DFT results

Q: What does DD-PBE0 on HSE06 geometries give for Al-site Ge complexed with Al-site Hf in wurtzite AlN (charge -1, spin 1/2, about Cs symmetry, nucleus: Al with 4 N at 1.87 to 1.90 Å, 3.01 Å from the atom with the most spin, mean of 2 alike) (remark: the isotropic part lacks core polarization)?
A: The isotropic component of the aluminum-27 hyperfine interaction is 4.91 MHz and the ²⁷Al anisotropic hyperfine constant b (A∥ = a + 2b) is 1.23 MHz.

Task: estimate the DFT (PBEsol) result for amorphous Ti60Si15C25 (a-Ti60Si15C25) (amorphized by a melt-quench cycle) (remark: some light atoms bonded to each other; a learned potential made the glass).
Answer: typical nearest Si–Si distance 2.78 Å, representative nearest-C distance for Si atoms 3.15 Å, representative nearest-Ti distance for Si atoms 2.52 Å, typical nearest C–C distance 2.87 Å, representative nearest-Ti distance for C atoms 2.05 Å and typical nearest Ti–Ti distance 2.74 Å

Task: estimate the DFT (r2SCAN) result for a freestanding NW (wire axis ∥ [2-1-10], D = 0.43 nm) of Al3Ir (#194) (longitudinal transport at 300 K, one 4-atom Al3Ir unit per period) (remark: not checked against measurements; magnetic here, unlike the bulk, perhaps spuriously; another spin state competes).
Answer: G_ball 1.52 G₀, conductance per unit cross-section in the ballistic limit 0.822 ×10¹⁵ S/m², area-normalized ballistic conductance relative to bulk 3.50, conductivity ratio σ/σ_bulk assuming equal, constant relaxation times 5.47 and max(G_up, G_down)/G_total in the ballistic limit 66 %

Q: What does r²SCAN+rVV10 give for cation-anion co-doped ZrO2 (Y on 6.25% of metal sites, H on 3.12% of anion sites) in the antipolar orthorhombic Pbca phase (zero external stress, random alloy modelled by one Zr30Y2O62H2 SQS)?
A: The effective number of nearest neighbors of Y is 6.9, the mean interatomic distance from Y to its bonded neighbors is 2.256 Å, the effective number of nearest neighbors of Zr is 6.8, the mean interatomic distance from Zr to its bonded neighbors is 2.148 Å, the effective number of nearest neighbors of O is 3.4 and the mean interatomic distance from O to its bonded neighbors is 2.150 Å.

Q: What does hybrid DFT (HSE06) give for the Mg–vacancy pair in C (#227) (charge -1, spin 3/2, about C2h symmetry, nucleus: C with 4 C at 1.53 to 1.55 Å, 2.41 Å from the atom with the most spin, mean of 4 alike, the higher in isotropic coupling's size of 2 such) (remark: the ground state is unsure)?
A: The ¹³C Fermi contact term a is 6.95 MHz, the axial component b of the carbon-13 hyperfine tensor (A∥ = a + 2b) is 1.19 MHz, the net unpaired spin inside the atomic Voronoi polyhedron is 0.025 electrons, the s-orbital spin population in the atom's PAW sphere is 0.004 electrons and the integrated p spin density inside the atomic PAW sphere is 0.017 electrons.

Task: estimate the LAK on r²SCAN geometries result for a Ga atom (bonded to 4 O; 3.74 Å from the defect) at interstitial H (charge -1; as a hydroxyl; nearest metals Ga at 2.4 Å, Zn at 2.7 Å, Ga at 2.8 Å, Ga at 3.0 Å and Ga at 3.0 Å) in non-crystalline Ga-Zn oxide of metal composition Ga:Zn = 2:1 (remark: such values missed their lab check; a learned potential made the glass; metals trap two of the electrons).
Answer: ⁷¹Ga C_Q 17.7 MHz

Q: What does optB88-vdW//rev-vdW-DF2 give for Al(C2H5)F2 on aluminum-terminated D0₂₃-structured ZrAl3(110) (remark: the same calculation in rev-vdW-DF2 missed its lab check on binding energies)?
A: The harmonic free energy of adsorption at 10 Pa and 200 °C is -0.73 eV, the harmonic free energy of adsorption at 10 Pa and 300 °C is -0.45 eV and the harmonic free energy of adsorption at 10 Pa and 400 °C is -0.17 eV.

Task: estimate the RPBE on rescaled r²SCAN geometries result for (0001) cleavage through a layer of substitutional Hf on Ru sites in Ru (#194) (hafnium sheet concentration 3.95/nm², equivalent to 1 in every 4 primitive planar cells, neutral supercell, split at an interlayer distance of 2.13 Å) (remark: not checked against measurements).
Answer: relaxed W_sep (total for the two surfaces) 4.47 J m-2

Q: What does r²SCAN-D4/SMD//B3LYP-D4 give for the aqueous cleavage of the Ge-Si bond of GeH2(OH)-SiH3 (a cluster model of SiGe) by water (helped by NH3) (3 further explicit waters, etchant at 1 mol/L, direct path with no adduct) (remark: this method missed its lab check)?
A: The complexation free energy at 25 °C (reactant complex minus separated reactants) is 17.7 kJ mol⁻¹, the relative free energy of the first TS at 25 °C (Ge–O formation, Ge–Si rupture and H transfer, separated reactants taken as zero) is 123.0 kJ mol⁻¹, the relative Gibbs energy ΔG of the intermediate (bond cleaved, incoming group bound to the central atom, 25 °C, separated reactants as zero) is 102.5 kJ mol⁻¹, the free energy of the hydrogen-transfer transition state TS2 with respect to the isolated reactants at 25 °C is 101.8 kJ mol⁻¹ and the ΔG of the product complex vs. separated reactants (25 °C) is -1.8 kJ mol⁻¹.

Task: estimate the hybrid DFT (HSE06) result for Hf-site W complexed with a missing O atom in ordered Hf0.5Zr0.5O2 (#7) (polar orthorhombic phase, Hf and Zr in alternate (001) planes, charge -1, spin 1/2, on the O site with 1 Hf and 2 Zr at a mean 2.11 Å, about C1 symmetry, nucleus: O with 2 Zr at 2.10 to 2.17 Å, 1 Hf at 2.18 Å and 1 W at 2.28 Å, 2.28 Å from the atom with the most spin) (remark: this charge is never the stable one; the ground state is unsure).
Answer: ¹⁷O Fermi contact term -2.61 MHz, ¹⁷O dipolar hyperfine coupling T (A∥ = a_iso + 2T) -3.17 MHz, ¹⁷O quadrupole coupling constant -2.20 MHz, asymmetry parameter η 0.48, net unpaired spin inside the atomic Voronoi polyhedron 0.025 electrons and integrated p spin density inside the atomic PAW sphere 0.005 electrons

Task: estimate the hybrid DFT (HSE06) result for B-site Mg complexed with B-site Si in h-BN (at the measured lattice, charge +1, spin 1/2, about C1 symmetry, nucleus: Si with 4 N at 1.63 to 1.99 Å, part of the defect, 4.05 Å from the atom with the most spin) (remark: the isotropic part lacks core polarization).
Answer: ²⁹Si A-tensor principal component of least magnitude -6.94 MHz, ²⁹Si principal hyperfine coupling constant (intermediate in magnitude) -7.21 MHz and ²⁹Si HF tensor principal value A_ii (largest in magnitude) -14.2 MHz

Q: What does ωB97X-D3(BJ) give for the gas-phase ligand exchange Rh(Me-amd)(CO)2 + SiH2Cl2 → RhCl(CO)2 + SiH2ClN(C(CH3)(NCH3))(CH3) (Me-amd: N,N'-dimethylacetamidinate)?
A: The Rh–N interatomic distance for the bond that reacts in the first reactant is 2.07 Å, the Mayer bond order of the first reactant's reacting rhodium–nitrogen bond is 0.93, the Hirshfeld charge q_Rh in reactant 1 is 0.22 e, the Si–Cl interatomic distance for the bond undergoing reaction in the second reactant is 2.04 Å, the Mayer bond index for the Si-Cl bond that reacts in the second reactant is 1.18 and the silicon partial charge in reactant 2 (Hirshfeld scheme) is 0.35 e.

Q: What does ωB97X-D3(BJ) give for the protolytic cleavage of a ligand from HfF4 by CH3CH(CH3)OH yielding Hf(CH3CH(CH3)O)F3 and HF in the gas phase?
A: The Hf–O internuclear separation for the new bond in the first-listed product is 1.90 Å, the Mayer's bond order for the new hafnium-oxygen bond in the first-listed product is 1.07, the Hf Hirshfeld charge (first product) is 0.98 e, the r_H–F (new bond in product 2) is 0.93 Å and the Mayer bond index for the H-F bond formed in the second product is 0.97.

Task: estimate the DD-PBE0 on r²SCAN geometries result for cobalt interstitial in amorphous TiSi2O6 (defect charge +1, E_F at mid-gap, mean over cells (lowest-energy site in each)) (remark: not checked against measurements; a learned potential made the glass; charge or spin leaves the guest in some cells; the glass settled further in some cells; this method may prefer other sites).
Answer: formation energy with μ_Co set to the energy of an isolated Co atom -3.62 eV

Task: estimate the HSE06-D3(BJ)//r²SCAN+rVV10 result for the reaction Ga-O-H* + Ti(OMe)4 → Ga-O-Ti(OMe)3* + MeOH (next cycle's ligand exchange; following O-H* + GaMe3 → O-GaMe2* + CH4 and then O-GaMe2* + H2O → O-GaMe(OH)* + CH4 and then O-GaMe(OH)* + H2O → O-Ga(OH)2* + CH4; the grafted Ga is bonded to one O and one OH of the surface) on α-cristobalite SiO2(101) surface with 4.9 single silanol groups/nm² (periodic cell with a 1.63 nm² cross section) (remark: r2SCAN+rVV10 missed its lab check on barriers; other bonds change too; the reference surface relaxed to a lower form; the starting fragment isn't quite the equation's).
Answer: E_act (adsorbed reactants → TS) 0.51 eV and effective barrier with desorption included (largest climb from any state to a later one along the reaction path) 1.38 eV

Q: What does optB88-vdW//rev-vdW-DF2 give for atomic Cl adsorbed on Si-terminated NbSi2(10-12) precovered with 7.8 CH3 per nm² (1.53 nm² cell) (remark: the same calculation in rev-vdW-DF2 missed its lab check on clean surfaces; the surface itself rearranges; may include a further rebuilding of the surface)?
A: The adsorption energy E_ads (negative = bound) is -3.47 eV and the coverage-induced change in adsorption energy from the clean surface (positive if weaker) is 0.20 eV.

Task: estimate the PBE0-D3(BJ)/SMD//B3LYP-D4 with 12 explicit outer waters result for the formation of [Ni(C2H8N2)3]²⁺ from [Ni(C2H8N2)2(H2O)2]²⁺ and C2H8N2 with release of 2 H2O in aqueous solution (ligand, in any protonation state: ethylenediamine) (remark: the same calculation in ωB97M-V/SMD missed its lab check; the method's mean absolute error on like measurements is 3.3 log units; a structure keeps a stray imaginary mode).
Answer: lg K for complex formation at 25 °C 4.4

Q: What does DD-r²SCAN give for Si-site B complexed with a C-on-Si antisite in 4H-CSi (ground-state structure at each charge state q) (remark: not checked against measurements)?
A: The relaxation volume (charge state +1, electron reservoir at the VBM) is -12.6 Å^3, the relaxation volume ΔV_rel of the +1 charge state, Fermi energy at the conduction band edge is -12.1 Å^3, the sensitivity of the defect formation energy to biaxial tensile strain in the (001) plane, charge state +1, electron chemical potential at the VBM is 289 meV/%, the strain derivative of the defect formation energy for uniaxial stress along [100] (tensile strain positive), charge state +1, E_F at the VBM, minimum over defect orientations is 49 meV/% and the maximum strain derivative of the defect formation energy over orientations, uniaxial tension along [100], charge state +1, Fermi level at the VBM is 170 meV/%.

Q: What does DFT (r2SCAN) give for a near-interfacial (V_O + H) defect in the a-Al2O3/bixbyite In2O3(001) heterostructure (in the amorphous Al2O3, 0.0 Å away from interface 2) (remark: one site in one model; includes a wider rearrangement of the stack; a lower structure may be missing; the passivant doesn't stay bonded at the defect; its depth differs with its charge; not checked against measurements)?
A: The binding energy (positive if bound) relative to interstitial H 4.9 Å into the amorphous Al2O3 (Fermi level at the CBM of bixbyite In2O3) is 0.31 eV.

Q: What does DFT (r2SCAN) give for a freestanding NW (wire axis ∥ [2-1-10], D = 1.56 nm) of NTa (#187) (52-atom Ta26N26 repeat unit, competing spin configuration, largest moment 0.52 μB, sum of moments 2.76 μB) (remark: magnetic here, unlike the bulk, perhaps spuriously)?
A: The relative energy per cell of 52 atoms (reference spin state: largest moment 0.49 μB, sum of moments 2.48 μB) is -0.003 eV.

Q: What does r²SCAN+rVV10 give for the reaction AlHMe2 → AlMe2* + H* (dissociative adsorption) on pristine Co(0001) surface (0.84 nm² slab cell)?
A: The difference in zero-point energy between the product and the separated reactants (product minus reactants) is 0.02 eV.

Task: estimate the r²SCAN+rVV10 result for the band of the scissor of SiH2 bonded to N and O (one mode per cell) at the reacting site before the step O-SiH2(NHtBu)* + H2O → O-SiH2(OH)* + tBuNH2 (earlier: SiH2(NHtBu)2 binds at O-H and loses NHtBu as tBuNH2) on amorphous InGaZnO4 with 6.9 OH per nm² (1.2 nm² cell) (remark: such values missed their lab check in r2SCAN+rVV10; one small patch, and a learned potential made the glass).
Answer: ν̃_harm 955 cm-1 and harmonic frequency with H replaced by D 702 cm-1

Q: What does harmonic transition-state theory on RPBE//rev-vdW-DF2 give for CH3OH* → CH2OH* + H* on Ir(111) precovered with 2.9 PF3/nm² (simulation cell of 1.03 nm² in the surface plane)?
A: The log10 of the forward rate constant in s⁻¹ at 200 °C is 5.7, the log10 of the forward rate constant in s⁻¹ at 300 °C is 7.0, the log10 of the forward rate constant in s⁻¹ at 400 °C is 7.9 and the log10 of the reverse rate constant in s⁻¹ at 300 °C, per site at unit coverages is 6.9.

Q: What does DFT (r2SCAN) give for the 54 In atoms in amorphous In-Ga oxide (In:Ga = 3:1) (defect-free, quenched sample 6) (remark: not checked against measurements; a learned potential made the glass)?
A: The initial-state In 1s core-level shift (CLS) from the mean binding energy of all In sites, averaged over the 25 with 5 O nearest neighbours is 0.08 eV and the initial-state In 1s core-level shift (CLS) from the mean binding energy of all In sites, averaged over the 27 with 6 O nearest neighbours is -0.09 eV.